Simulation summary

Within DFT (r2SCAN), Ti3Si2 [P4/mbm] is found to have a density of 4.380 g/cm³, a mean distance to the nearest neighbour of 2.501 Å, a lattice constant a of 6.675 Å, a lattice constant c of 3.400 Å and a mean distance from Ti to its 4 nearest neighbours of 2.606 Å.